Crystal	Symmetry	Case	Theory	Remark	Result
Mo3SnS8	Imm2	-	r²SCAN+D3(BJ)-ATM	-	V/N 19.4 Å3/atom
tetragonal Mg3Cu2O4Cl2	I4/mmm	-	r²SCAN+D3(BJ)	-	density 3.975 g/cm3; nearest-neighbor distance averaged over all atoms 2.129 angstrom; unit-cell edge length a 3.712 angstrom; lattice parameter c 20.31 angstrom; mean radius of the first coordination shell around the magnesium site 2.314 angstrom
trigonal ordered Cd0.5Hg0.5S0.5Te0.5	P3m1	ε_biax = -2% in the (0001) plane	Stillinger-Weber (force field)	-	ΔE vs. the undeformed cell 6.527 meV per atom; mean biaxial stress (tension positive) -1.806 GPa
LaIrP	I41md	-1.5% biaxial strain in the (110) plane	DFT (r2SCAN)	-	lowest ω_opt(Γ) (< 0 if imaginary) 78.93 cm-1
orthorhombic VSbO5	Amm2	[001]–[010] shear strain: +4.5%	DFT-LDA	doubtful	calculated direct band gap 1.388 eV
rhombohedral lithium niobium bismuth oxide Li2NbBiO6	R-3	ε_biax = +2.25% in the (0001) plane	HSE06@PBE	-	calculated E_gap 2.57 eV
trigonal copper magnesium tin sulfide Cu2MgSnS4	P-3m1	at 4 GPa	SCAN	-	DOS near EF (about ±0.2 eV) 0.484 states/eV per atom
sillimanite (Al2SiO5)	-	-	DFT (PBE)	-	hole conductivity effective mass (directional harmonic mean) 2.475 mₑ
cubic cesium sodium chromium fluoride Cs2NaCrF6	Fm-3m	-	MACE-MPA-0 (machine-learned potential)	-	modulus of rigidity (Hill average) 18.86 GPa; Hill-averaged Young's modulus 48.05 GPa; c11 52.88 GPa; c12 26.70 GPa; c44 24.09 GPa
As2S3	-	isolated sheet, lattice fixed to that of As2Se3	revPBE+D3	-	electron affinity χ 5.06 eV
cubic tantalum nickel silicide Ta3Ni2Si	Fd-3m	-	DFT (PBE)	doubtful: the average over energy may be far from the value at the Fermi level itself, and can even change the other way	DOS near EF (about ±0.4 eV) 0.835 states/eV per atom
tetragonal thallium aluminum fluoride TlAlF4	I4/mcm	biaxially strained by +1.5% in the (110) plane, cell otherwise fixed	PET-OMat-S (machine-learned potential)	-	ΔE vs. the undeformed cell 2.334 meV per atom; mean biaxial stress (tension positive) 1.451 GPa
orthorhombic hafnium tin oxide HfSn3O8	C222	biaxially strained by -2.25% in the (001) plane, cell otherwise fixed	mBJ	doubtful	hole conductivity effective mass (directional harmonic mean) 2.969 mₑ
BaCaCd4Sb4	P2/m	-	DFT (PBE)	-	formation energy -0.51 eV atom⁻¹
hexagonal CaCdAsBr	P-6m2	lattice fixed to that of CaCdAsCl	DFT (PBE)	doubtful	c44 8.53 GPa; νH 0.420
hexagonal CoRu3 intermetallic	P-6m2	-	DFT (PBE)	doubtful	density 11.51 g/cm3; nearest-neighbor distance averaged over all atoms 2.600 angstrom; unit-cell edge length a 2.669 angstrom; lattice parameter c 8.467 angstrom; average distance from the Ru site to its 12 nearest neighbors 2.650 angstrom
YSc2AlN4	P2	-	DFT (PBE)	-	hole conductivity effective mass (directional harmonic mean) 0.859 mₑ; ΔE vs. I4/mmm order -14.27 meV per atom
rhombohedral HfSi3O8	R3m	lattice fixed to that of GeSi3O8	DFT (PBEsol)	-	nearest-neighbor distance averaged over all atoms 1.599 angstrom
rhombohedral Ba2LaSbO6	R-3	ε_biax = -1% in the (0001) plane	DFT-LDA	-	effective mass of electrons 0.65 mₑ
tetragonal ordered Ge0.5Si2.5N4	I-4	-	DFT (PBEsol)	-	static εr 9.9
CaZn3O4	Amm2	-	WC	-	formation energy -1.93 eV atom⁻¹
WC-type MoC	-	-	MACE-MPA-0 (machine-learned potential)	-	bulk modulus K 366 GPa
Cd2ZnTe3	I-4m2	-	PW91	-	V/N 34.2 Å3/atom
Ca2TiSnO6	Pmm2	-	MACE-MPA-0 (machine-learned potential)	-	lowest ω_opt(Γ) (< 0 if imaginary) 55.00 cm-1